Formula & Space group & System & Functional & Remark & Result \\
\hline
hydroxylated α-Al2O3(1-102), with 4.1 terminal OH and 4.1 bridging OH per nm² & - & band of the O-H stretch of hydrogen-bonded OH bonded to three Al (the 2nd highest in wavenumber of 3 such; one mode per cell) at the reacting site after the step O-H* + SiMe3(NMe2) → O-SiMe3* + HNMe2, 1.2 nm² cell & r2SCAN+rVV10 & such values missed their lab check in r2SCAN+rVV10; the product may have lower forms & harmonic normal-mode frequency 2925 1/cm; harmonic frequency with H replaced by D 2140 1/cm \\
α-cristobalite SiO2(101) with a single-silanol density of 4.9 nm⁻² & - & band of the C-C stretch of CH bonded to two C and Hf (the lower in wavenumber of 2 such; 2 modes per cell) at the reacting site after the step O-H* + HfCp2Cl2 → O-Hf(C5H5)2Cl* + HCl, cell area 1.6 nm² & PBEsol & such values missed their lab check in r2SCAN+rVV10; the product may have lower forms & intensity-weighted centroid of the harmonic frequencies 1139 1/cm \\
bare Mo(110) & - & band of the C-H stretch of CH3 bonded to C (the higher in wavenumber of 2 such; one mode per cell) at the reacting site before the step Et* → CH2=CH2* + H* (earlier: Et is adsorbed alone), 1.1 nm² cell & r2SCAN+rVV10 & such values missed their lab check in r2SCAN+rVV10 & harmonic normal-mode frequency 3041 1/cm; anharmonic vibrational frequency in the Morse approximation 2910 1/cm; harmonic frequency with H replaced by D 2207 1/cm \\
hydroxylated monoclinic HfO2(-111) with terminal and bridging OH densities of 2.3 and 2.3 nm⁻² respectively & - & band of the O-Si stretch of SiH bonded to Hf and two O (one mode per cell) at the reacting site after the step O-H* + SiH3(NSi2H6) → O-SiH3* + disilazane, cell area 1.3 nm² & r2SCAN+rVV10 & such values missed their lab check in r2SCAN+rVV10; the product may have lower forms & harmonic normal-mode frequency 736 1/cm; harmonic frequency with H replaced by D 733 1/cm \\
monoclinic ZrO2 & P21/c & C on O's site next to Y on Zr's site, charge -1, at a 4-fold site of O, C1 symmetry, local vibrational mode: the only one, an asymmetric Zr-C-Zr stretch & r2SCAN & its lab check passed, but had no case like this; may lie within the host's longitudinal optical band & mode frequency (harmonic) 834 1/cm \\
Si(100)-(2×1) surface made up of H–Si–Si–NH2 dimers with all NH2 groups on one side of the row & - & band of the symmetric N-H stretch of NH2 bonded to Si (2 modes per cell) at the reacting site before the step N-H* + Hf(NEtMe)4 → N-Hf(NEtMe)3* + HNEtMe, cell area 1.2 nm² & PBEsol & - & intensity-weighted centroid of the harmonic frequencies 3391 1/cm \\
bixbyite In2O3 & - & Ga_In-C_O, charge +2, C1 symmetry, local vibrational mode: the highest of 3 found about its light atoms, an asymmetric O-C-O stretch & r2SCAN & its lab check passed, but had no case like this & mode frequency (harmonic) 1432 1/cm; harmonic wavenumber ν̃ with the defect's carbon-12 atom replaced by carbon-13 1393 1/cm \\
Ge(100)-(2×1), with one H on each dimer atom & - & band of the Ge-N stretch of N bonded to two C and Ge (mixed with the symmetric N-C stretch of CH3 bonded to N; one mode per cell) at the reacting site after the step Ge-H* + SiMe3(NMe2) → Ge-NMe2* + SiHMe3, 1.3 nm² cell & rev-vdW-DF2 & the product may have lower forms & harmonic normal-mode frequency 540 1/cm \\
pristine Ru(0001) slab & - & band of the symmetric C-H stretch of CH3 bonded to three Ru (one mode per cell) at the reacting site after the step SiMe3* → SiMe2* + Me* (earlier: SiMe3(NMe2) dissociates at its bond to NMe2), cell area 1.0 nm² & PBEsol & such values missed their lab check in r2SCAN+rVV10; the product may have lower forms & harmonic normal-mode frequency 2642 1/cm \\
bare InAs(110) & - & band of the antisymmetric C-H stretch of CH3 bonded to N (2 modes per cell) at the reacting site after the step SiMe3(NMe2) → SiMe3* + NMe2*, 1.6 nm² cell & PBEsol & the product may have lower forms & intensity-weighted centroid of the harmonic frequencies 2967 1/cm \\
pristine Ir(111) slab & - & band of the antisymmetric deformation of CH3 bonded to N (the higher in wavenumber of 2 such; 2 modes per cell) at the reacting site before the step NMe2* + H* → HNMe2 (earlier: HNMe2 dissociates at a bond to H), cell area 1.0 nm² & rev-vdW-DF2 & such values missed their lab check in r2SCAN+rVV10 & intensity-weighted centroid of the harmonic frequencies 1417 1/cm \\
amorphous InGaZnO4 with a surface OH density of 6.9 nm⁻² & - & band of the O-H stretch of OH bonded to Ga and W (one mode per cell) at the reacting site after the step O-WF5* + H2O → O-WF4(OH)* + HF (earlier: WF6 binds at O-H and loses F as HF), cell area 1.2 nm² & PBEsol & such values missed their lab check in r2SCAN+rVV10; one small patch, and a learned potential made the glass; the product may have lower forms & harmonic normal-mode frequency 3686 1/cm \\
AlAs & - & H_i-Si_Al, charge 0, C3v symmetry, local vibrational mode: the 2nd highest of 2, a bend or wag of H across its bond to Si, 2-fold degenerate & HSE06 at r2SCAN's lattice & - & harmonic frequency calculated in the 64-atom host supercell with one k-point 893 1/cm \\
β-Si3N4(0001) with 6.0 NH2/nm² and 6.0 NH/nm² & - & band of the rock of NH2 bonded to Si (mixed with the bend of NH bonded to two Si; the lower in wavenumber of 2 such; one mode per cell) at the reacting site before the step N-MoF5* + N2H4 → N-MoF4(NHNH2)* + HF (earlier: MoF6 binds at N-H and loses F as HF; one surface proton had also moved), cell area 1.5 nm² & rev-vdW-DF2 & such values missed their lab check in r2SCAN+rVV10 & harmonic normal-mode frequency 791 1/cm \\
hexagonal La2O3 & P-3m1, #164 & H_i-Y_La, charge +1, C1 symmetry, local vibrational mode: the highest of 3, mainly a stretch of O-H & HSE06 at r2SCAN's lattice & rough, as the stretch pulls hard on its neighbours & mode frequency (harmonic) 3502 1/cm \\
wurtzite GaN & P63mc & As on N's site next to B on Ga's site, charge +1, Cs symmetry, local vibrational mode: the 3rd highest of 7, mostly of atoms other than the defect's B, in a phonon gap & HSE06 at r2SCAN's lattice & its lab check passed, but had no case like this & mode frequency (harmonic) 499 1/cm \\
CdTe & - & F_Te defect, charge +1, C2v symmetry, local vibrational mode: the 2nd highest of 2 & RPBE at r2SCAN's lattice & - & harmonic frequency calculated in the 64-atom host supercell with one k-point 199 1/cm \\
cassiterite (SnO2) & - & C_O defect, charge -1, C2v symmetry, local vibrational mode: the only one, mainly a stretch of Sn-C & HSE06 at r2SCAN's lattice & its lab check passed, but had no case like this & mode frequency (harmonic) 907 1/cm \\
GaAs & - & Li_i-C_As, charge 0, C3v symmetry, local vibrational mode: the highest of 4, mainly a stretch of Ga-C & HSE06 at r2SCAN's lattice & - & harmonic frequency calculated in the 64-atom host supercell with one k-point 537 1/cm \\
bare Au(111) & - & band of the antisymmetric deformation of CH3 bonded to Si (mixed with the umbrella of CH3 bonded to N; 7 modes per cell) at the reacting site after the step SiMe3(NMe2) → SiMe3* + NMe2*, 1.2 nm² cell & rev-vdW-DF2 & such values missed their lab check in r2SCAN+rVV10; the real surface's full reconstruction is left out; the product may have lower forms & intensity-weighted centroid of the harmonic frequencies 1396 1/cm \\
2H-MoS2 & P63/mmc & C on S's site next to C on S's site, 2H polytype, at the measured lattice, charge 0, D3h symmetry, local vibrational mode: the highest of 5, shared by the defect's C and C & PBEsol & - & mode frequency (harmonic) 717 1/cm \\
cubic Y2O3 & - & N_O-N_O, charge +4, C1 symmetry, local vibrational mode: the only one, mainly a stretch of N-N & PBEsol at r2SCAN's lattice & its lab check passed, but had no case like this & mode frequency (harmonic) 2061 1/cm \\
ZnO & - & Li_i-N_O, charge 0, Cs symmetry, local vibrational mode: the 3rd highest of 6, mainly a stretch of Zn-N & RPBE at r2SCAN's lattice & its lab check passed, but had no case like this; may lie within the host's longitudinal optical band & mode frequency (harmonic) 608 1/cm \\
bare (110) surface of InP & - & band of the antisymmetric Hf-Cl stretch of Cl bonded to Hf and In (one mode per cell) at the reacting site after the step HfCl4 → HfCl3* + Cl*, cell area 1.5 nm² & r2SCAN+rVV10 & noisy force constants; the product may have lower forms & harmonic normal-mode frequency 358 1/cm \\